## a-HfO2 with 6.7 surface OH sites per nm², band of the O-H stretch of hydrogen-bonded OH bonded to two Hf (the higher in wavenumber of 2 such; one mode per cell) at the reacting site after the step O-H* + O-HfCl3* → (O)2HfCl2* + HCl (earlier: HfCl4 binds at O-H and loses Cl as HCl), A_cell = 1.2 nm²
r2SCAN+rVV10 results
remark: such values missed their lab check in r2SCAN+rVV10; one small patch, and a learned potential made the glass; the product may have lower forms; rough for a hydrogen-bonded group
anharmonic wavenumber (Morse estimate): 3462 cm-1

## surface reaction SiH2Cl2_ad → SiHCl2_ad + H_ad on Si-terminated NbSi2(10-12) in the presence of 5.2 coadsorbed I per nm², lateral cell area: 1.53 nm²
harmonic transition-state theory on RPBE//rev-vdW-DF2 results
remark: the layer rearranges into a higher form than its reference, and a lower one may exist; the barrier may be far too high, as the top wasn't joined to the reactant; no saddle, as the path falls straight to the products
log10 of the backward rate constant in s⁻¹ (300 °C, per site at unit coverages): 5.3

## elementary step SiCl2OCH3* → SiClOCH3* + Cl* on the Si-terminated (210) surface of HfSi (cell with b < c < a)
harmonic transition-state theory on r2SCAN+rVV10//rev-vdW-DF2 results
remark: the same calculation in rev-vdW-DF2 missed its lab check on barriers
log10 of the forward rate constant in s⁻¹ (200 °C): 12.0
log10 of the forward rate constant in s⁻¹ (300 °C): 12.1
log10 of the forward rate constant in s⁻¹ (400 °C): 12.2
log10 of the backward rate constant in s⁻¹ (300 °C, per site at unit coverages): 10.6

## gallium zinc oxide (amorphous, 5 Ga per 1 Zn), O atom (bonded to 4 Ga; to 3 Ga without the defect; 2.94 Å from the defect) at an O vacancy with one H 2.9 Å away (charge -1; as H on metal; the missing O was bonded to 3 Ga; the metals nearest to the vacant site are Ga at 1.6 Å, Ga at 1.6 Å, Ga at 2.1 Å, Ga at 3.4 Å and Ga at 3.4 Å)
LAK on r2SCAN geometries results
remark: such values missed their lab check; a learned potential made the glass; metals trap two of the electrons; the sign means little, as η is near 1
quadrupole coupling C_Q of ¹⁷O: 2.35 MHz

## monoclinic gallium oxide, Al_Ga-Li_Ga pair, charge +1, spin 3/2, on the Ga site with 4 O at a mean 1.84 Å and the Ga site with 6 O at a mean 2.00 Å, about C1 symmetry, nucleus: Li with 4 O at 1.82 to 1.94 Å, part of the defect, 1.94 Å from the atom with the most spin
PBEsol on HSE06 geometries results
remark: the ground state is unsure
isotropic ⁷Li hyperfine coupling a: -2.50 MHz
axial ⁷Li hyperfine coupling b (A∥ = a + 2b): -0.50 MHz
quadrupole coupling eQVzz/h of ⁷Li: 0.15 MHz
net spin on the atom (in its Voronoi cell): -0.008 electrons

## gas-phase formation of TaCl2I3 and HCl from TaCl3I2 and HI by protonolysis
transition-state theory with Eckart tunneling on PBE0-D3(BJ)//ωB97X-D3(BJ) results
remark: the same calculation in ωB97M-V missed its lab check on rates
log10 of the rate constant in cm³ molecule⁻¹ s⁻¹ (100 °C, high-pressure limit): -16.4
log10 of the rate constant in cm³ molecule⁻¹ s⁻¹ (200 °C, high-pressure limit): -15.9
log10 of the rate constant in cm³ molecule⁻¹ s⁻¹ (300 °C, high-pressure limit): -15.5
log10 of the rate constant in cm³ molecule⁻¹ s⁻¹ (400 °C, high-pressure limit): -15.2

## isolated Cu atom adsorbed on Rh(111) covered by two pseudomorphic Co overlayers
DFT (PBEsol) results
remark: the adatom is metastable, as it's lower once it enters or rearranges the surface; the added element's arrangement is assumed
energy change on exchange with a surface atom: 0.190 eV

## gaseous ZnCl(iPr-amd), name: chloro(N,N'-diisopropylacetamidinato)zinc
binary-encounter-Bethe (BEB) theory on Hartree-Fock orbitals with an ωB97M-V threshold results
remark: this method missed its lab check
peak total electron-impact ionization cross section: 29.0 Å²